DFT results

crystal	symmetry	system	theory	result	experiment
Al2 Ga1 Zr1	I4/mmm	point defect Zn_Ga, 1 in 9	DFT-r2SCAN	length of lattice vector a 3.915 Å; lattice constant c 9.113 Å; average distance from the dopant site to its 12 nearest neighbors 2.918 Å; atomic volume change ΔΩ/Ω_0 0.039 %	-
Al1 Cd1 Sb1 Se1	R3m	point defect Sn_Sb, 1 in 16	DFT-r2SCAN	length of lattice vector a 4.343 Å; lattice constant c 21.33 Å; average distance from the dopant site to its 4 nearest neighbors 2.666 Å; atomic volume change ΔΩ/Ω_0 0.113 %	-
Fe9 Hf2 Zr1	R-3m	-	DFT-r2SCAN	length of lattice vector a 4.946 Å; lattice constant c 23.87 Å	-
Ge3 La1 Ni1	I4mm	-	DFT-r2SCAN	length of lattice vector a 4.406 Å; lattice constant c 9.678 Å; theoretical density 7.343 g cm⁻³; average nearest-neighbor distance 2.540 Å; min. internuclear distance 2.352 Å	-
In4Ga3As4Sb3	Cm	-	DFT-r2SCAN	length of lattice vector a 7.497 Å; b-axis length 4.328 Å; lattice constant c 24.96 Å	-
orthorhombic Cu2ZnSiS4	-	point defect Cr_Zn, 1 in 4	DFT-r2SCAN	length of lattice vector a 7.403 Å; b-axis length 6.346 Å; lattice constant c 6.134 Å; average distance from the dopant site to its 4 nearest neighbors 2.398 Å; atomic volume change ΔΩ/Ω_0 0.535 %	-
Ti6Pt7Al16	Fm-3m	Si substituting for Al (13-fold site), 1 in 16	DFT-r2SCAN	length of lattice vector a 12.14 Å; average distance from the dopant site to its 13 nearest neighbors 2.860 Å; atomic volume change ΔΩ/Ω_0 -0.447 %	-
Mn1 O6 Sc2 Ti1	R3	point defect Cr_Mn, 1 in 4	DFT-r2SCAN	length of lattice vector a 5.235 Å; lattice constant c 14.07 Å; average distance from the dopant site to its 3 nearest neighbors 2.037 Å; atomic volume change ΔΩ/Ω_0 -0.884 %	-
C2 Ta1 V1	P3	-	DFT-r2SCAN	length of lattice vector a 5.179 Å; lattice constant c 5.809 Å	-
As1 Ga3 In1 P3	Amm2	point defect Ge_Ga (next to 1 As and 3 P), 1 in 12	DFT-r2SCAN	length of lattice vector a 3.979 Å; b-axis length 8.000 Å; lattice constant c 11.26 Å; average distance from the dopant site to its 4 nearest neighbors 2.442 Å; atomic volume change ΔΩ/Ω_0 0.870 %	-
Lu2 O2 S1	P-3m1	-	DFT-HSE06	length of lattice vector a 3.711 Å; lattice constant c 6.496 Å	a = 3.709, c = 6.486 Å (La2O3 type)
As1 Ga1 Hf4 N2	P-6m2	-	DFT-r2SCAN	length of lattice vector a 3.310 Å; lattice constant c 12.94 Å; theoretical density 11.99 g cm⁻³; average nearest-neighbor distance 2.393 Å; min. internuclear distance 2.258 Å	-
kesterite Cu2ZnSnSe4	I-4	As substituting for Sn, 1 in 5	DFT-r2SCAN	length of lattice vector a 5.692 Å; lattice constant c 11.36 Å; average distance from the dopant site to its 4 nearest neighbors 2.544 Å; atomic volume change ΔΩ/Ω_0 -0.432 %	-
Al1 In3 P3 Sb1	Pm	-	DFT-r2SCAN	length of lattice vector a 7.288 Å; b-axis length 4.202 Å; lattice constant c 7.335 Å	-
Ca2SnO4	Pbam	Sc substituting for Sn, 1 in 4	DFT-r2SCAN	length of lattice vector a 5.750 Å; b-axis length 9.661 Å; lattice constant c 3.276 Å; average distance from the dopant site to its 6 nearest neighbors 2.133 Å; atomic volume change ΔΩ/Ω_0 -0.164 %	-
WIr	P4/mmm	-	DFT-r2SCAN	length of lattice vector a 2.757 Å; lattice constant c 3.916 Å; theoretical density 20.98 g cm⁻³; average nearest-neighbor distance 2.757 Å; min. internuclear distance 2.757 Å	-
CaPt3P	I4mm	-	DFT-r2SCAN	length of lattice vector a 4.013 Å; lattice constant c 10.81 Å; theoretical density 12.52 g cm⁻³; average nearest-neighbor distance 2.419 Å; min. internuclear distance 2.206 Å	-
As2 Ga4 N1 Sb1	I-42m	point defect Ge_N, 1 in 4	DFT-r2SCAN	length of lattice vector a 5.554 Å; lattice constant c 11.07 Å; average distance from the dopant site to its 4 nearest neighbors 2.394 Å; atomic volume change ΔΩ/Ω_0 4.563 %	-
As6 Ca3 Hf1 Sc2	C2/m	-	DFT-r2SCAN	length of lattice vector a 6.880 Å; b-axis length 11.92 Å; lattice constant c 7.151 Å; theoretical density 5.011 g cm⁻³; average nearest-neighbor distance 2.786 Å; interaxial angle β in the conventional cell 108.7 degrees	-
PdSnSe4	-	sheet	DFT-PBEsol	length of lattice vector a 3.750 Å; b-axis length 6.444 Å; thickness between the outermost atoms 3.015 Å	-
Ir1 Pt1 Sr2	R3m	-	DFT-PBEsol	length of lattice vector a 4.373 Å; lattice constant c 23.77 Å; theoretical density 7.120 g cm⁻³; average nearest-neighbor distance 2.842 Å; avg. distance from Pt to its 3 NNs 2.525 Å	-
Ag2 Ba2 Se5 Th1	C2/m	point defect Sr_Ba, 1 in 6	DFT-r2SCAN	length of lattice vector a 14.42 Å; b-axis length 4.390 Å; lattice constant c 10.35 Å; average distance from the dopant site to its 7 nearest neighbors 3.324 Å; atomic volume change ΔΩ/Ω_0 -1.001 %	-
thortveitite-type Sc2Ge2O7	-	point defect P_Ge, 1 in 6	DFT-r2SCAN	length of lattice vector a 6.571 Å; b-axis length 8.646 Å; lattice constant c 4.939 Å; average distance from the dopant site to its 4 nearest neighbors 1.543 Å; atomic volume change ΔΩ/Ω_0 -0.097 %	-
MgY2Zn3	P-3m1	La substituting for Y (site 3 of 3), 1 in 12	DFT-r2SCAN	length of lattice vector a 4.891 Å; lattice constant c 12.15 Å; average distance from the dopant site to its 14 nearest neighbors 3.279 Å; atomic volume change ΔΩ/Ω_0 1.078 %	-